DFT results

Task: estimate the r²SCAN result for monoclinic Hf₅Te₆Se₂ in C2/m.
Answer: theoretical density 8.289 g/cm3, average distance from each atom to its closest neighbor 2.764 Å, unit-cell edge length a 13.25 Å, cell parameter along the b axis 7.996 Å, unit-cell edge length c 9.460 Å and cell angle beta (conventional cell) 133.5 deg

Q: What does r²SCAN give for orthorhombic MgCd₅Y₃Ag₃ in Imm2?
A: The theoretical density is 7.522 g/cm3, the average distance from each atom to its closest neighbor is 3.000 Å, the unit-cell edge length a is 4.964 Å, the cell parameter along the b axis is 14.92 Å, the unit-cell edge length c is 7.015 Å and the mean separation ⟨d⟩ between magnesium and its 8 closest neighbors is 3.060 Å.